DFT results

MnHfSiO6 (P312, #149), temperature: 300 by Boltzmann equation in PET-OMat, on a structure that the potential relaxed and DFT didn't -> average phonon thermal conductivity at 300 K from Boltzmann transport with an ML potential 14.76 W/mK, lattice thermal conductivity along the most conductive direction at 300 K from the Boltzmann transport equation with a machine-learned potential 15.25 W/mK, lowest principal lattice thermal conductivity (LTC) at 300 K from a phonon BTE calculation with a machine learning potential (MLP) 13.77 W/mK, lattice thermal conductivity anisotropy ratio κ_max/κ_min at 300 K (BTE, machine-learned potential) 1.11, Tr(κL)/3 of the isotope-pure crystal at 300 K from the phonon Boltzmann equation with an ML interatomic potential 14.85 W/mK, average phonon broadening relative to mode frequency at 300 K from the BTE with a machine-learning force field 0.91 %
Hf2N2S (P-3m1, #164), temperature: 300 by Boltzmann equation in PET-MAD, on a structure that the potential relaxed and DFT didn't -> average phonon thermal conductivity at 300 K from Boltzmann transport with an ML potential 12.05 W/mK, lattice thermal conductivity along the most conductive direction at 300 K from the Boltzmann transport equation with a machine-learned potential 14.06 W/mK, lowest principal lattice thermal conductivity (LTC) at 300 K from a phonon BTE calculation with a machine learning potential (MLP) 8.02 W/mK, lattice thermal conductivity anisotropy ratio κ_max/κ_min at 300 K (BTE, machine-learned potential) 1.75, Tr(κL)/3 of the isotope-pure crystal at 300 K from the phonon Boltzmann equation with an ML interatomic potential 12.17 W/mK, average phonon broadening relative to mode frequency at 300 K from the BTE with a machine-learning force field 1.08 %
LiCu2VS4 (P222), temperature: 300 by Boltzmann equation in PET-MAD, on a structure that the potential relaxed and DFT didn't -> average phonon thermal conductivity at 300 K from Boltzmann transport with an ML potential 5.10 W/mK, lattice thermal conductivity along the most conductive direction at 300 K from the Boltzmann transport equation with a machine-learned potential 7.83 W/mK, lowest principal lattice thermal conductivity (LTC) at 300 K from a phonon BTE calculation with a machine learning potential (MLP) 1.53 W/mK, lattice thermal conductivity anisotropy ratio κ_max/κ_min at 300 K (BTE, machine-learned potential) 5.13, Tr(κL)/3 of the isotope-pure crystal at 300 K from the phonon Boltzmann equation with an ML interatomic potential 5.13 W/mK, average phonon broadening relative to mode frequency at 300 K from the BTE with a machine-learning force field 2.83 %
LaBiO3 (R3c, #161), temperature: 300 by Boltzmann equation in PET-MAD, on a structure that the potential relaxed and DFT didn't -> average phonon thermal conductivity at 300 K from Boltzmann transport with an ML potential 1.81 W/mK, lattice thermal conductivity along the most conductive direction at 300 K from the Boltzmann transport equation with a machine-learned potential 1.94 W/mK, lowest principal lattice thermal conductivity (LTC) at 300 K from a phonon BTE calculation with a machine learning potential (MLP) 1.54 W/mK, lattice thermal conductivity anisotropy ratio κ_max/κ_min at 300 K (BTE, machine-learned potential) 1.26, Tr(κL)/3 of the isotope-pure crystal at 300 K from the phonon Boltzmann equation with an ML interatomic potential 1.81 W/mK, average phonon broadening relative to mode frequency at 300 K from the BTE with a machine-learning force field 7.65 %
BiRuSe (P21/c, #14), temperature: 300 by Boltzmann equation in PET-MAD, on a structure that the potential relaxed and DFT didn't -> average phonon thermal conductivity at 300 K from Boltzmann transport with an ML potential 11.45 W/mK, lattice thermal conductivity along the most conductive direction at 300 K from the Boltzmann transport equation with a machine-learned potential 11.82 W/mK, lowest principal lattice thermal conductivity (LTC) at 300 K from a phonon BTE calculation with a machine learning potential (MLP) 11.11 W/mK, lattice thermal conductivity anisotropy ratio κ_max/κ_min at 300 K (BTE, machine-learned potential) 1.06, Tr(κL)/3 of the isotope-pure crystal at 300 K from the phonon Boltzmann equation with an ML interatomic potential 11.70 W/mK, average phonon broadening relative to mode frequency at 300 K from the BTE with a machine-learning force field 0.42 %
yttrium orthoborate (YBO3) (R-3c, #167), temperature: 300, grain: 20 by Boltzmann equation in PET-MAD, on a structure that the potential relaxed and DFT didn't -> average phonon thermal conductivity at 300 K from Boltzmann transport with an ML potential 6.88 W/mK, lattice thermal conductivity along the most conductive direction at 300 K from the Boltzmann transport equation with a machine-learned potential 7.25 W/mK, lowest principal lattice thermal conductivity (LTC) at 300 K from a phonon BTE calculation with a machine learning potential (MLP) 6.70 W/mK, lattice thermal conductivity anisotropy ratio κ_max/κ_min at 300 K (BTE, machine-learned potential) 1.08, Tr(κL)/3 of the isotope-pure crystal at 300 K from the phonon Boltzmann equation with an ML interatomic potential 6.97 W/mK, average phonon broadening relative to mode frequency at 300 K from the BTE with a machine-learning force field 1.90 %
ordered Ge0.5Si0.5 (P-3m1, #164), temperature: 300 by Boltzmann equation in PET-MAD, on a structure that the potential relaxed and DFT didn't -> average phonon thermal conductivity at 300 K from Boltzmann transport with an ML potential 38.59 W/mK, lattice thermal conductivity along the most conductive direction at 300 K from the Boltzmann transport equation with a machine-learned potential 47.39 W/mK, lowest principal lattice thermal conductivity (LTC) at 300 K from a phonon BTE calculation with a machine learning potential (MLP) 21.00 W/mK, lattice thermal conductivity anisotropy ratio κ_max/κ_min at 300 K (BTE, machine-learned potential) 2.26, Tr(κL)/3 of the isotope-pure crystal at 300 K from the phonon Boltzmann equation with an ML interatomic potential 42.29 W/mK, average phonon broadening relative to mode frequency at 300 K from the BTE with a machine-learning force field 0.36 %
LaRhTeO6 (P312, #149), temperature: 300 by Boltzmann equation in PET-MAD, on a structure that the potential relaxed and DFT didn't -> average phonon thermal conductivity at 300 K from Boltzmann transport with an ML potential 6.04 W/mK, lattice thermal conductivity along the most conductive direction at 300 K from the Boltzmann transport equation with a machine-learned potential 6.62 W/mK, lowest principal lattice thermal conductivity (LTC) at 300 K from a phonon BTE calculation with a machine learning potential (MLP) 4.89 W/mK, lattice thermal conductivity anisotropy ratio κ_max/κ_min at 300 K (BTE, machine-learned potential) 1.35, Tr(κL)/3 of the isotope-pure crystal at 300 K from the phonon Boltzmann equation with an ML interatomic potential 6.07 W/mK, off-diagonal share of the lattice thermal conductivity at 300 K in an MLIP-based BTE calculation 3.04 %